Calculated properties

Calculations on Cu2MgS4Si (space group Pmn21) ((010)-plane biaxial strain: -3.6%, cell clamped out of plane) with DFT (r2SCAN) yield a ⟨dNN⟩ of 2.172 Å, a shortest bond length from S to its first coordination sphere of 2.106 Å and a distance from sulfur to the furthest atom in its first coordination sphere of 2.400 Å. Calculations on BrClPb (space group P4/nmm) with DFT (r2SCAN) yield a lowest Γ-point phonon frequency excluding acoustic modes (imaginary reported as negative) of 21.59 cm^-1. Calculations on Cu2HfZn (space group P4/mmm) with r2SCAN+SOC yield a volume per atom of 15.0 A^3/atom. Calculations on Ba2InPO6 (space group Fm-3m) (+0.75% biaxial strain in the (001) plane) with DFT-LDA yield a calculated energy band gap of 0.40 eV.